Relaxed structures from a DFT study of interstitial F in a stack of amorphous Al2O3 between Ru(0001) electrodes

They can include metastable forms and reference structures, such as a clean host or a free molecule. Learned potentials proposed many of the starting structures, and made any amorphous part.

A periodic cell (Al56FO84Ru75), relaxed in r2SCAN:
216
Lattice="9.7515 0 0 0.3751 9.7442 0 0.039 -0.5959 27.3026" pbc="T T T"
Ru 3.343 0.408 0.035
Ru 8.576 1.704 0.018
Ru 1.439 2.366 0.039
Ru 4.012 2.961 0.028
Ru 9.35 4.258 0.005
Ru 0.332 6.84 0.027
Ru 5.518 8.225 0.047
Ru 5.955 1.033 0.061
Ru 2.146 4.995 0.05
Ru 6.321 5.172 2.03
Ru 7.071 7.763 2.045
Ru 4.815 -0.039 2.075
Ru 7.451 0.612 2.074
Ru 0.308 1.253 2.058
Ru 2.936 1.926 2.126
Ru 5.556 2.588 2.089
Ru 8.181 3.213 2.051
Ru 1.035 3.855 2.137
Ru 3.683 4.506 2.099
Ru 8.942 5.817 2.079
Ru 1.807 6.477 2.08
Ru 4.424 7.095 2.076
Ru 9.693 8.409 2.058
Ru 2.553 9.069 2.053
Ru 3.302 0.41 4.222
Ru 5.948 1.071 4.23
Ru 8.57 1.709 4.221
Ru 4.068 3.006 4.23
Ru 6.691 3.661 4.216
Ru 9.298 4.31 4.233
Ru 2.186 4.955 4.233
Ru 4.826 5.61 4.215
Ru 7.433 6.26 4.224
Ru 0.294 6.91 4.223
Ru 2.941 7.57 4.204
Ru 5.567 8.199 4.215
Ru 8.196 8.858 4.217
Ru 1.06 9.505 4.237
Ru 1.442 2.344 4.255
Ru 4.802 -0.023 6.325
Ru 1.795 6.49 6.337
Ru 7.434 0.643 6.38
Ru 0.299 1.28 6.404
Ru 2.931 1.922 6.412
Ru 5.583 2.578 6.363
Ru 8.194 3.228 6.399
Ru 1.042 3.877 6.393
Ru 3.686 4.536 6.362
Ru 6.312 5.169 6.355
Ru 8.935 5.824 6.377
Ru 4.432 7.115 6.374
Ru 7.053 7.759 6.397
Ru 9.686 8.421 6.392
Ru 2.548 9.084 6.389
Ru 3.305 0.396 8.45
Ru 5.881 1.028 8.413
Ru 4.063 3.049 8.404
Ru 6.658 3.665 8.431
Ru 2.215 4.988 8.429
Ru 4.809 5.644 8.418
Ru 7.454 6.286 8.45
Ru 2.894 7.522 8.413
Ru 5.527 8.223 8.44
Ru 8.202 8.831 8.428
Ru 1.088 9.495 8.433
Ru 8.567 1.669 8.474
Ru 1.46 2.359 8.48
Ru 9.333 4.358 8.464
Ru 0.304 6.911 8.457
O 4.753 -0.003 9.934
O 6.283 3.508 10.333
O 8.656 1.327 10.551
Al 2.657 4.175 10.735
O 1.585 2.602 10.977
Al 7.872 7.305 10.969
Al 9.553 2.687 11.174
O 8.917 4.369 11.235
O 7.27 8.92 11.305
Al 7.101 4.543 11.434
O 6.524 6.221 11.607
Al 5.239 0.036 11.668
O 3.991 3.815 11.927
Al 7.871 0.56 11.958
O 1.787 5.124 12.047
O 6.326 1.323 12.347
O 9.024 6.939 12.328
O 3.945 1.19 12.396
Al 2.308 1.806 12.387
Al 9.843 5.401 12.42
Al 5.304 2.759 12.735
O 4.878 8.517 12.733
O 9.302 2.215 12.861
O 6.86 3.761 12.994
Al 5.609 6.892 13.005
O 1.645 0.378 13.183
O 9.084 9.413 13.23
Al 3.021 4.65 13.316
O 4.152 6.061 13.507
O 2.343 2.932 13.722
Al 3.629 9.425 13.696
O 9.46 4.702 14.03
Al 9.761 0.843 14.066
Al 8.661 7.925 14.099
Al 8.219 3.282 14.172
O 6.945 7.199 14.162
O 4.795 3.303 14.489
O 2.308 5.213 14.896
O 0.431 7.291 14.942
O 8.38 1.671 14.981
Al 3.381 2.367 15.027
O 3.88 0.687 15.076
O 3.187 8.264 15.062
Al 0.617 5.551 15.338
Al 3.57 6.462 15.286
O 0.61 0.276 15.68
O 7.434 4.024 15.672
O 8.012 8.71 15.741
Al 5.685 4.273 15.765
O 5.252 6.002 15.784
Al 6.594 7.458 15.94
Al 1.458 8.283 16.174
Al 7.893 0.646 16.378
O 2.446 2.389 16.461
F 9.867 3.046 16.497
Al 3.996 9.371 16.49
O 2.605 6.774 16.829
O 6.4 1.295 16.882
O 9.479 5.488 16.891
O 5.379 8.426 16.93
Al 1.009 1.424 17.155
O 4.778 3.658 17.2
Al 8.525 3.991 17.179
O 2.136 -0.275 17.525
O 7.222 6.745 17.472
O 0.446 8.068 17.674
O 9.055 1.139 17.898
Al 3.205 3.028 17.903
Al 8.939 6.882 17.923
Al 5.823 2.29 18.12
O 7.068 3.782 18.207
Al 3.092 6.138 18.379
O 4.183 1.603 18.544
Al 5.941 7.683 18.517
O 4.847 6.205 18.629
O 2.515 4.508 18.715
O 1.744 2.111 18.811
O 9.4 3.661 19.013
Al 5.855 4.833 19.011
Al 1.535 8.665 18.997
O 7.387 8.4 19.382
Al 8.64 1.969 19.486
O 6.821 1.458 19.622
O 9.117 6.463 19.643
O 2.564 7.306 19.561
O 4.998 8.698 19.727
Al 1.367 3.617 19.836
O 5.105 3.555 19.913
Al 3.232 1.401 20.028
Al 6.084 -0.117 20.319
Al 8.62 4.862 20.254
O 6.831 5.597 20.271
O 10.074 8.872 20.27
O 2.254 -0.018 20.43
Al 8.591 7.964 20.69
Al 3.614 8.106 20.767
Al 6.125 2.601 20.899
O 7.81 3.375 20.921
O 2.597 2.817 20.999
O 9.471 1.579 21.097
O 4.828 1.049 21.197
O 0.503 4.588 21.186
Al 0.753 0.119 21.612
O 7.258 -0.419 21.676
Al 6.3 6.149 21.839
O 4.862 7.187 21.841
O 7.94 6.776 22.239
Al 8.441 2.465 22.35
O 2.588 8.039 22.325
O 6.475 2.341 22.616
Al 2.622 2.684 22.729
O 9.952 8.839 22.816
Al 0.593 4.755 22.924
Al 5.037 0.899 23.012
O 1.682 1.217 23
O 5.979 4.987 23.126
Al 7.981 -0.195 23.368
Al 4.099 7.694 23.406
O 4.175 2.403 23.503
O 9.022 3.763 23.485
O 2.127 4.162 23.563
O 3.813 -0.267 23.712
O 0.406 6.296 23.746
Al 1.43 7.763 23.68
O 8.635 1.393 23.798
Al 5.62 3.388 23.871
O 6.279 0.224 24.009
Al 8.468 6.703 23.952
Al 2.324 0.404 24.44
O 2.95 6.719 24.395
O 5.59 7.373 24.414
O 8.236 8.267 24.718
Al 5.951 5.722 24.841
Al 8.519 2.76 24.969
Al 2.861 5.059 24.991
O 4.614 4.575 25.107
O 7.667 5.699 25.136
O 1.623 8.913 25.062
O 6.768 3.061 25.171
Al 6.509 8.707 25.182
O 2.844 1.338 25.841
Ru 1.126 8.874 27.22
Ru 6.718 3.034 27.275
Ru 4.805 4.947 27.297
Ru 7.536 5.674 27.275
Ru 2.993 6.959 27.298
Ru 8.255 8.283 27.267

A periodic cell (Al56FO84Ru75), relaxed in r2SCAN:
216
Lattice="9.7515 0 0 0.3751 9.7442 0 0.039 -0.5959 27.3026" pbc="T T T"
Ru 3.385 0.417 0.019
Ru 1.484 2.399 0.013
Ru 4.056 3.002 0.011
Ru 9.406 4.292 -0.002
Ru 2.185 5.026 0.029
Ru 0.377 6.869 0.005
Ru 5.573 8.225 0.05
Ru 4.87 -0.002 2.04
Ru 7.494 0.643 2.018
Ru 0.35 1.286 2.024
Ru 5.605 2.611 2.034
Ru 8.229 3.24 2.034
Ru 6.368 5.207 2.008
Ru 7.123 7.792 2.029
Ru 9.731 8.445 2.019
Ru 2.602 9.097 2.033
Ru 2.979 1.952 2.101
Ru 1.088 3.881 2.123
Ru 3.726 4.53 2.077
Ru 8.987 5.847 2.061
Ru 1.847 6.504 2.064
Ru 4.464 7.119 2.073
Ru 3.353 0.437 4.193
Ru 5.999 1.097 4.192
Ru 8.612 1.73 4.194
Ru 1.485 2.368 4.233
Ru 4.119 3.029 4.201
Ru 6.731 3.688 4.185
Ru 9.346 4.335 4.213
Ru 2.229 4.981 4.21
Ru 4.874 5.632 4.187
Ru 7.478 6.282 4.196
Ru 0.338 6.938 4.194
Ru 2.981 7.596 4.179
Ru 5.612 8.233 4.178
Ru 8.241 8.893 4.183
Ru 1.101 9.534 4.208
Ru 4.844 -0.002 6.293
Ru 7.479 0.663 6.346
Ru 5.632 2.602 6.325
Ru 3.729 4.559 6.333
Ru 6.357 5.194 6.326
Ru 8.979 5.847 6.348
Ru 1.836 6.513 6.307
Ru 4.48 7.138 6.335
Ru 2.588 9.11 6.347
Ru 0.341 1.303 6.38
Ru 2.974 1.947 6.372
Ru 8.241 3.252 6.373
Ru 1.086 3.898 6.371
Ru 7.099 7.784 6.351
Ru 9.729 8.444 6.359
Ru 3.337 0.417 8.399
Ru 5.927 1.053 8.371
Ru 4.115 3.075 8.364
Ru 6.7 3.685 8.399
Ru 9.37 4.377 8.441
Ru 2.267 5.015 8.395
Ru 4.848 5.666 8.385
Ru 7.505 6.296 8.424
Ru 0.349 6.939 8.426
Ru 2.936 7.547 8.376
Ru 5.574 8.234 8.393
Ru 8.256 8.85 8.391
Ru 1.126 9.506 8.399
Ru 8.59 1.693 8.456
Ru 1.512 2.379 8.465
O 4.77 -0.002 9.847
O 6.29 3.462 10.307
O 8.527 1.411 10.573
Al 2.773 4.116 10.672
O 1.74 2.573 10.788
Al 7.877 7.314 10.884
Al 9.681 2.655 10.988
O 9.003 4.329 11.172
Al 7.195 4.567 11.256
O 7.186 8.892 11.258
Al 5.098 0.019 11.603
O 6.57 6.207 11.559
Al 7.718 0.531 11.861
O 4.096 3.835 11.89
O 1.848 5.086 11.964
O 3.662 0.947 12.236
O 6.174 1.326 12.304
Al 9.906 5.4 12.315
O 9.056 6.942 12.265
Al 2.049 1.732 12.413
O 0.187 2.109 12.649
Al 5.42 2.903 12.67
O 4.935 8.446 12.71
O 6.963 3.828 12.879
Al 5.665 6.846 12.968
O 9.021 9.453 13.128
Al 3.055 4.636 13.248
O 1.636 0.268 13.423
O 4.227 5.997 13.497
Al 3.68 9.409 13.607
O 2.492 2.922 13.657
Al 9.769 0.842 13.939
O 9.49 4.725 13.948
Al 8.632 7.926 13.986
Al 8.155 3.533 14.168
O 6.988 7.104 14.165
O 4.924 3.304 14.491
O 8.35 1.842 14.612
O 2.294 5.248 14.79
O 4.019 0.672 14.994
Al 3.483 2.336 14.954
O 0.324 7.3 14.983
O 3.28 8.245 14.987
Al 3.561 6.472 15.223
Al 0.628 5.548 15.297
O 7.82 8.909 15.542
O 7.43 4.095 15.682
O 0.18 0.267 15.75
Al 5.701 4.362 15.763
O 5.228 6.064 15.822
Al 6.588 7.56 15.919
Al 8.108 0.724 16.014
Al 1.362 8.287 16.23
O 2.588 2.43 16.422
Al 4.01 9.325 16.35
F 9.855 2.674 16.616
O 9.526 5.222 16.83
O 2.553 6.776 16.751
O 5.421 8.534 16.963
O 7.423 1.862 17.219
Al 8.479 3.67 17.177
O 2.124 -0.26 17.258
Al 1.219 1.368 17.323
O 5.051 3.652 17.267
O 7.289 6.96 17.45
O 0.375 7.932 17.696
Al 8.977 6.624 17.816
Al 3.409 3.029 17.877
Al 6.008 2.253 18.29
Al 3.056 6.224 18.339
O 4.382 1.488 18.409
O 7.36 4.249 18.406
O 9.768 0.656 18.546
O 4.839 6.281 18.622
Al 5.946 7.76 18.569
O 2.641 4.535 18.679
O 2.067 2.151 18.789
Al 5.835 4.899 19.033
O 9.502 3.296 19.069
Al 1.223 8.803 19.08
O 9.072 6.191 19.519
O 2.456 7.415 19.457
O 6.939 1.289 19.738
Al 8.825 1.666 19.675
O 5.307 3.386 19.748
O 4.937 8.79 19.742
Al 1.491 3.604 19.835
O 7.296 8.262 19.765
Al 3.326 1.344 19.983
Al 8.454 4.58 19.985
O 2.155 0.018 20.393
O 6.728 5.556 20.4
Al 6.014 -0.179 20.573
O 9.996 8.569 20.563
Al 8.619 7.498 20.659
Al 3.497 8.155 20.684
Al 6.167 2.512 20.976
O 2.696 2.796 20.998
O 7.831 3.262 20.984
O 0.561 4.535 21.115
O 4.815 1.136 21.195
O 9.42 1.365 21.341
O 4.678 7.117 21.723
Al 0.773 -0.055 21.812
Al 6.213 6.186 21.92
O 7.902 6.843 22.24
O 6.654 -0.234 22.291
O 2.462 8.196 22.335
Al 8.462 2.431 22.458
O 6.51 2.308 22.715
Al 2.69 2.62 22.726
Al 0.635 4.747 22.839
O 1.746 1.164 23.05
Al 5.287 0.81 23.112
O 5.952 4.919 23.11
O 9.841 8.867 23.091
Al 4.064 7.662 23.309
O 4.215 2.302 23.547
O 9.061 3.797 23.465
O 2.155 4.126 23.525
O 3.948 -0.349 23.71
Al 7.926 -0.103 23.7
O 0.407 6.288 23.697
Al 1.417 7.762 23.776
Al 5.587 3.36 23.915
Al 8.485 6.768 23.934
O 8.621 1.475 24.008
O 5.661 7.268 24.115
O 2.939 6.693 24.294
Al 2.482 0.384 24.445
O 6.207 0.455 24.676
Al 5.983 5.681 24.822
O 8.104 8.246 24.849
Al 2.851 5.046 24.946
Al 8.548 2.968 25.017
O 4.596 4.583 25.109
O 7.711 5.704 25.092
O 1.771 8.908 25.117
O 6.785 3.212 25.202
Al 6.29 8.55 25.189
O 2.937 1.336 25.855
Ru 7.582 5.712 27.246
Ru 8.287 8.288 27.228
Ru 1.189 8.907 27.215
Ru 6.06 0.515 27.259
Ru 8.678 1.144 27.292
Ru 6.76 3.09 27.271
Ru 4.84 4.992 27.283
Ru 3.038 6.988 27.295

A periodic cell (Al56O84Ru75), relaxed in r2SCAN:
215
Lattice="9.7515 0 0 0.3751 9.7442 0 0.039 -0.5959 27.3026" pbc="T T T"
Ru 3.36 0.385 0.035
Ru 8.614 1.7 0.006
Ru 1.465 2.357 0.029
Ru 4.033 2.962 0.026
Ru 9.376 4.251 0.001
Ru 0.352 6.834 0.019
Ru 2.972 7.55 0.014
Ru 2.159 4.988 0.053
Ru 5.55 8.177 0.059
Ru 7.472 0.606 2.037
Ru 0.325 1.249 2.041
Ru 8.202 3.205 2.045
Ru 6.345 5.168 2.019
Ru 7.099 7.753 2.041
Ru 9.705 8.406 2.036
Ru 4.844 -0.04 2.055
Ru 2.956 1.915 2.115
Ru 5.58 2.576 2.053
Ru 1.06 3.842 2.135
Ru 3.703 4.492 2.093
Ru 8.961 5.806 2.072
Ru 1.821 6.469 2.079
Ru 4.44 7.081 2.088
Ru 2.579 9.061 2.052
Ru 3.328 0.398 4.206
Ru 5.973 1.06 4.204
Ru 8.59 1.696 4.207
Ru 1.459 2.332 4.242
Ru 4.094 2.991 4.211
Ru 6.707 3.651 4.2
Ru 9.32 4.298 4.226
Ru 2.201 4.945 4.22
Ru 4.852 5.595 4.198
Ru 7.454 6.245 4.208
Ru 0.312 6.9 4.207
Ru 2.955 7.561 4.194
Ru 5.589 8.193 4.189
Ru 8.217 8.854 4.197
Ru 1.077 9.496 4.222
Ru 4.821 -0.04 6.305
Ru 5.6 2.56 6.334
Ru 3.708 4.524 6.33
Ru 6.336 5.165 6.347
Ru 1.811 6.479 6.315
Ru 4.457 7.099 6.341
Ru 7.454 0.629 6.353
Ru 0.318 1.267 6.387
Ru 2.95 1.906 6.376
Ru 8.216 3.22 6.388
Ru 1.063 3.861 6.377
Ru 8.95 5.815 6.362
Ru 7.077 7.752 6.354
Ru 9.704 8.408 6.369
Ru 2.569 9.076 6.362
Ru 3.333 0.38 8.418
Ru 5.904 1.009 8.38
Ru 4.079 3.042 8.356
Ru 6.671 3.649 8.403
Ru 2.247 4.982 8.389
Ru 4.821 5.626 8.393
Ru 0.327 6.914 8.437
Ru 2.913 7.513 8.386
Ru 5.549 8.194 8.404
Ru 8.243 8.82 8.399
Ru 1.099 9.472 8.41
Ru 8.567 1.66 8.453
Ru 1.495 2.345 8.47
Ru 9.352 4.349 8.455
Ru 7.49 6.247 8.462
O 4.786 -0.068 9.871
O 6.337 3.488 10.409
O 8.526 1.431 10.55
Al 2.743 4.161 10.682
O 1.734 2.587 10.756
Al 9.678 2.694 10.941
Al 7.958 7.373 10.873
O 9.094 4.402 11.135
Al 7.317 4.735 11.12
O 7.231 8.904 11.304
Al 5.094 -0.019 11.644
O 6.646 6.301 11.592
O 4.084 3.776 11.836
Al 7.752 0.557 11.858
Al 5.636 2.973 11.958
O 1.934 5.102 12.005
O 3.606 0.849 12.176
O 6.179 1.335 12.227
Al 2.067 1.728 12.35
Al 0.251 5.46 12.296
O 9.173 7.032 12.252
O 0.124 2.176 12.599
O 6.967 3.893 12.775
O 5.015 8.499 12.876
Al 5.749 6.894 13.024
O 8.636 -0.147 13.236
Al 3.218 4.556 13.315
O 1.599 0.346 13.416
O 4.298 6.019 13.451
O 2.411 2.904 13.619
Al 3.626 9.426 13.677
Al 0.073 1.013 13.948
O 9.465 4.814 13.91
Al 8.738 7.975 13.958
Al 8.104 3.659 14.082
O 7.116 7.185 14.183
O 4.551 3.645 14.694
O 2.3 5.296 14.733
O 8.551 2.084 14.772
O 3 8.215 14.851
Al 3.34 2.413 14.986
O 0.33 7.345 15.036
O 3.92 0.743 15.054
Al 3.551 6.562 15.124
Al 0.658 5.59 15.228
O 7.268 4.214 15.576
O 7.892 9.039 15.616
Al 5.555 4.599 15.745
O 5.241 6.326 15.767
O 0.332 0.487 15.88
Al 6.656 7.676 15.9
Al 8.274 0.79 16.035
Al 1.639 8.279 16.177
O 2.399 2.553 16.496
Al 4.021 0.133 16.738
O 2.614 6.73 16.745
O 9.526 5.126 16.753
Al 8.281 3.802 16.988
O 5.55 8.623 17.001
O 7.696 2.014 17.213
O 2.349 -0.26 17.293
Al 1.399 1.252 17.4
O 5.046 4.01 17.353
O 7.351 6.943 17.395
O 4.68 1.533 17.631
O 0.485 7.941 17.646
Al 9.051 6.645 17.734
Al 3.519 3.099 17.862
Al 6.185 2.25 18.219
Al 3.102 6.239 18.334
O 7.374 4.168 18.42
Al 5.969 7.755 18.538
O 0.159 0.68 18.608
O 2.674 4.551 18.744
O 4.87 6.324 18.683
O 2.422 2.066 18.873
Al 5.785 4.838 18.959
O 9.688 3.264 19.052
Al 1.222 8.744 19.104
O 9.045 6.167 19.442
O 2.466 7.407 19.466
O 6.92 1.211 19.64
O 5.246 3.22 19.609
Al 8.894 1.703 19.699
O 4.904 8.857 19.687
O 7.244 8.176 19.791
Al 1.54 3.676 19.889
Al 8.509 4.536 19.95
Al 3.175 1.376 20.326
O 6.684 5.368 20.414
Al 5.995 -0.213 20.546
O 2.117 -0.016 20.503
O 9.964 8.519 20.55
Al 8.605 7.436 20.643
Al 3.509 8.139 20.688
O 7.892 3.108 20.837
Al 6.163 2.468 20.908
O 0.506 4.589 21.12
O 4.779 1.15 21.167
O 2.58 2.844 21.167
O 9.43 1.304 21.358
O 4.691 7.131 21.697
Al 0.734 -0.126 21.854
Al 6.193 6.135 21.889
O 6.628 -0.215 22.244
O 7.878 6.791 22.209
O 2.425 8.128 22.342
Al 8.433 2.371 22.445
O 6.495 2.341 22.65
Al 2.615 2.616 22.902
Al 0.579 4.732 22.866
Al 5.264 0.794 23.121
O 1.712 1.125 23.108
O 5.896 4.93 23.12
O 9.8 8.814 23.095
Al 4.045 7.637 23.304
O 8.998 3.758 23.425
O 4.212 2.291 23.545
O 2.072 4.121 23.618
O 3.906 -0.358 23.659
Al 7.887 -0.139 23.707
O 0.354 6.258 23.722
Al 1.388 7.706 23.796
Al 5.571 3.368 23.913
Al 8.428 6.728 23.934
O 8.589 1.439 23.989
O 5.633 7.279 24.114
O 2.924 6.657 24.283
Al 2.455 0.314 24.484
O 6.195 0.41 24.629
O 8.074 8.207 24.84
Al 5.919 5.703 24.86
Al 8.513 2.93 25.017
Al 2.823 5.047 25.014
O 4.566 4.552 25.112
O 7.655 5.658 25.079
O 1.735 8.848 25.127
O 6.752 3.143 25.192
Al 6.28 8.528 25.223
O 2.917 1.307 25.85
Ru 8.265 8.252 27.248
Ru 1.16 8.865 27.238
Ru 6.034 0.476 27.292
Ru 6.731 3.046 27.278
Ru 4.818 4.956 27.295
Ru 7.554 5.671 27.254

A periodic cell (Al56FO84Ru75), relaxed in HSE06:
216
Lattice="9.7515 0 0 0.3751 9.7442 0 0.039 -0.5959 27.3026" pbc="T T T"
Ru 8.668 1.75 0.023
Ru 6.76 3.691 -0.001
Ru 9.442 4.276 0.035
Ru 4.829 5.565 0.006
Ru 0.417 6.854 0.036
Ru 3.044 7.591 0.027
Ru 3.416 0.428 0.06
Ru 1.539 2.389 0.055
Ru 4.08 2.987 0.051
Ru 2.222 5.037 0.072
Ru 5.611 8.242 0.085
Ru 7.534 0.641 2.024
Ru 0.388 1.284 2.03
Ru 5.645 2.613 2.042
Ru 8.269 3.24 2.044
Ru 6.407 5.209 2.013
Ru 7.16 7.796 2.035
Ru 9.766 8.444 2.024
Ru 2.638 9.098 2.041
Ru 4.911 -0.002 2.05
Ru 3.02 1.955 2.118
Ru 1.127 3.883 2.139
Ru 3.763 4.526 2.085
Ru 9.03 5.843 2.062
Ru 1.887 6.506 2.066
Ru 4.509 7.118 2.076
Ru 3.384 0.443 4.177
Ru 6.049 1.102 4.171
Ru 8.656 1.718 4.173
Ru 1.531 2.365 4.223
Ru 4.159 3.025 4.19
Ru 6.767 3.69 4.158
Ru 9.382 4.343 4.193
Ru 2.273 4.982 4.196
Ru 4.914 5.639 4.167
Ru 7.525 6.285 4.172
Ru 0.376 6.933 4.17
Ru 3.029 7.596 4.16
Ru 5.648 8.23 4.158
Ru 8.276 8.898 4.161
Ru 1.142 9.538 4.192
Ru 4.877 -0.002 6.254
Ru 7.517 0.665 6.304
Ru 0.382 1.306 6.336
Ru 3.008 1.955 6.348
Ru 5.68 2.6 6.276
Ru 8.289 3.252 6.315
Ru 1.127 3.899 6.334
Ru 3.767 4.563 6.297
Ru 6.406 5.199 6.272
Ru 9.018 5.85 6.287
Ru 1.878 6.508 6.272
Ru 4.522 7.139 6.303
Ru 7.133 7.778 6.312
Ru 9.772 8.439 6.314
Ru 2.623 9.109 6.305
Ru 3.407 0.4 8.31
Ru 5.935 1.033 8.297
Ru 4.207 3.09 8.312
Ru 6.735 3.709 8.296
Ru 2.303 4.999 8.326
Ru 4.901 5.642 8.313
Ru 0.383 6.951 8.34
Ru 2.975 7.558 8.303
Ru 5.598 8.282 8.321
Ru 8.297 8.846 8.306
Ru 1.139 9.486 8.322
Ru 8.641 1.695 8.392
Ru 1.522 2.403 8.415
Ru 9.406 4.373 8.364
Ru 7.561 6.301 8.356
O 4.749 0.022 9.823
O 6.071 3.568 10.125
O 8.521 1.367 10.482
Al 2.677 4.16 10.636
O 1.703 2.574 10.733
Al 7.76 7.245 10.843
Al 9.626 2.646 10.924
O 8.839 4.277 11.155
Al 6.999 4.506 11.238
O 7.14 8.847 11.224
O 6.44 6.178 11.548
Al 5.106 0.032 11.565
Al 7.718 0.484 11.77
O 3.967 3.857 11.886
O 1.713 5.076 11.94
O 6.21 1.306 12.221
O 8.94 6.916 12.231
Al 9.76 5.366 12.266
O 3.794 1.189 12.356
Al 2.028 1.813 12.392
O 0.149 2.094 12.579
Al 5.176 2.729 12.672
O 4.835 8.504 12.659
O 6.759 3.743 12.832
Al 5.554 6.872 12.94
O 8.994 9.434 13.071
Al 2.941 4.67 13.231
O 1.648 0.292 13.296
O 4.11 6.04 13.479
Al 3.284 -0.281 13.637
O 2.365 2.96 13.704
Al 9.744 0.825 13.866
O 9.351 4.704 13.899
Al 8.541 7.935 13.954
Al 8.008 3.506 14.079
O 6.875 7.139 14.135
O 4.797 3.289 14.516
O 8.332 1.851 14.566
O 2.181 5.296 14.771
Al 3.355 2.366 15.004
O 9.965 7.288 14.973
O 3.217 8.271 14.976
O 3.909 0.703 15.052
Al 0.497 5.537 15.23
Al 3.475 6.49 15.213
O 7.735 8.921 15.5
O 0.108 0.201 15.638
O 7.32 4.08 15.613
Al 5.597 4.357 15.745
O 5.147 6.061 15.798
Al 8.077 0.718 15.945
Al 6.519 7.565 15.907
Al 1.271 8.307 16.213
Al 3.932 9.302 16.371
O 2.548 2.493 16.514
F 9.798 2.625 16.681
O 9.433 5.193 16.776
O 2.546 6.811 16.77
O 5.359 8.523 16.971
Al 8.367 3.642 17.056
O 7.382 1.858 17.161
O 2.046 -0.221 17.259
O 5.059 3.684 17.312
O 7.254 6.967 17.433
Al 1.236 1.44 17.464
O 10.081 7.927 17.7
Al 8.94 6.599 17.799
Al 3.44 3.05 17.951
Al 6.03 2.237 18.316
Al 3.075 6.239 18.348
O 4.398 1.498 18.447
O 7.398 4.196 18.415
O 9.781 0.668 18.612
O 4.86 6.276 18.649
Al 5.939 7.765 18.581
O 2.67 4.556 18.739
O 2.117 2.169 18.883
Al 5.862 4.881 19.034
Al 1.206 8.788 19.088
O 9.592 3.285 19.191
O 9.074 6.171 19.504
O 2.479 7.445 19.456
O 6.972 1.28 19.751
Al 8.866 1.695 19.763
O 5.346 3.373 19.773
O 7.303 8.239 19.787
O 4.959 8.797 19.77
Al 1.536 3.634 19.927
Al 3.36 1.351 20.05
Al 8.492 4.552 19.99
O 6.759 5.52 20.417
O 2.187 0.023 20.455
Al 6.045 -0.19 20.605
O 10.016 8.541 20.591
Al 8.636 7.468 20.666
Al 3.514 8.162 20.709
Al 6.205 2.497 21.001
O 7.879 3.228 21.004
O 2.739 2.805 21.076
O 4.857 1.132 21.232
O 0.623 4.592 21.184
O 9.441 1.335 21.416
O 4.704 7.114 21.743
Al 0.803 -0.079 21.856
Al 6.239 6.17 21.935
O 6.684 -0.231 22.33
O 7.927 6.832 22.26
O 2.486 8.185 22.375
Al 8.488 2.42 22.512
O 6.546 2.312 22.746
Al 2.719 2.611 22.799
Al 0.671 4.753 22.905
O 1.785 1.15 23.111
O 5.976 4.915 23.142
O 9.865 8.854 23.141
Al 5.323 0.808 23.153
Al 4.096 7.651 23.335
O 9.093 3.789 23.5
O 4.258 2.297 23.594
O 2.183 4.115 23.599
Al 7.953 -0.1 23.749
O 3.988 -0.364 23.754
O 0.43 6.29 23.761
Al 1.448 7.756 23.827
Al 5.625 3.358 23.954
Al 8.507 6.785 23.964
O 8.643 1.478 24.069
O 5.697 7.258 24.135
O 2.974 6.689 24.333
Al 2.519 0.361 24.498
O 6.236 0.454 24.724
Al 6.026 5.677 24.851
O 8.124 8.252 24.901
Al 2.892 5.049 24.998
Al 8.576 2.989 25.057
O 7.747 5.717 25.134
O 6.817 3.227 25.242
O 4.639 4.594 25.162
Al 6.294 8.546 25.216
O 1.803 8.892 25.173
O 2.974 1.319 25.906
Ru 8.302 8.281 27.249
Ru 6.109 0.516 27.284
Ru 7.627 5.717 27.276
Ru 1.244 8.91 27.263
